Calculated properties

## amorphous HfO2 with 6.7 OH per nm², H2O adsorbed on a full inhibitor layer of butyl(dimethylamino)dimethylsilane (bound by SiMe2(nBu)(NMe2) + H* → SiC6H15* + C2H7N; 2.5 per nm²), 1.19 nm² cell
transition-state theory on ωB97M-V//r2SCAN+rVV10 results
remark: r2SCAN+rVV10 missed its lab check on layers' densities and losses; one patch of a glass that a learned potential made
Arrhenius activation energy for molecular desorption (250 °C): 0.98 eV
log10 of the first-order rate constant for molecular desorption in s⁻¹ at 150 °C: 5.2
log10 of the first-order rate constant for molecular desorption in s⁻¹ at 250 °C: 7.4
log10 of the first-order rate constant for molecular desorption in s⁻¹ at 350 °C: 8.9
log10 of the first-order rate constant for molecular desorption in s⁻¹ at 450 °C: 10.0

## clean TiN(100), reaction [C4H9S]* + TiBr4 → Br* + [C4H9S]TiBr3 at a full inhibitor layer of butanethiol (bound by BuSH → C4H9S* + ½ H2; 5.6 per nm²), less one molecule per cell,, 1.78 nm² cell, gas at 10 Pa
transition-state theory on rev-vdW-DF2//r2SCAN+rVV10 results
remark: not checked against measurements; from a constrained structure, not a true saddle; in the adsorbed product the ligand only bridges to the surface; other bonds change too; the reference layer relaxed to a lower form; with estimated vibrations
log10 of the net turnover frequency in s⁻¹ at 250 °C, neglecting competing reactions: -19.4
log10 of the net turnover frequency in s⁻¹ at 400 °C, neglecting competing reactions: -15.3
log10 of the net turnover frequency in s⁻¹ at 550 °C, neglecting competing reactions: -12.7

## W (110), bare, reaction MoO2(acac)2 → MoO(acac)2* + O* (MoO2(acac)2 = bis(acetylacetonato)dioxomolybdenum) at a full inhibitor layer of aniline (bound by aniline → C6H6N* + ½ H2; 2.7 per nm²), 1.48 nm² cell, gas at 10 Pa
transition-state theory on optB88-vdW//r2SCAN+rVV10 results
remark: not checked against measurements; a higher saddle may lie on the way; from a constrained structure, not a true saddle; with estimated vibrations
activation energy of the reaction from the adsorbed state, from the local Arrhenius slope at 250 °C: 0.67 eV
base-10 logarithm of the unimolecular rate constant from the adsorbed state in s⁻¹ at 250 °C: 7.0
decadic logarithm of the reverse reaction rate constant, k in s⁻¹, at 250 °C: 7.5
log10 of the forward rate per site in s⁻¹ at 250 °C, ignoring the reverse reaction: 4.1

## amorphous SiO2 with 4.1 OH per nm², reaction O-H* + SiH2I2 → O-SiH2I* + HI at a full inhibitor layer of (dimethylamino)trimethylsilane (bound by SiMe3(NMe2) + H* → SiC3H9* + C2H7N; 2.8 per nm²), 1.45 nm² cell
HSE06-D3(BJ)//r2SCAN+rVV10 results
remark: not checked against measurements; one patch of a glass that a learned potential made; the slab has a lower form
apparent barrier (transition state vs. separated reactants): 0.96 eV
activation barrier relative to the adsorbed state: 1.57 eV
transition-state destabilization by the inhibitor (positive if raised), inhibited minus uninhibited surface at their respective best sites: 0.87 eV
energy change of reaction from isolated reactants to adsorbed products: -0.50 eV
reaction energy from the separated reactants to the separated products: -0.18 eV

## Ru (0001), bare, reaction Ru(acac)3 → Ru(acac)2* + acac* (Ru(acac)3 = tris(acetylacetonato)ruthenium), 1.57 nm² cell, gas at 10 Pa
transition-state theory on rev-vdW-DF2//r2SCAN+rVV10 results
remark: this method missed its lab check on sticking probabilities; a higher saddle may lie on the way; crowded by its periodic images; the adsorbed molecule has a nearly broken bond; the product can fall back, so it assumes a further step that takes 1 s
log10 of the net turnover frequency in s⁻¹ at 150 °C, neglecting competing reactions: -1.1
log10 of the net turnover frequency in s⁻¹ at 250 °C, neglecting competing reactions: -0.7
log10 of the net turnover frequency in s⁻¹ at 350 °C, neglecting competing reactions: -0.5
log10 of the net turnover frequency in s⁻¹ at 450 °C, neglecting competing reactions: -0.4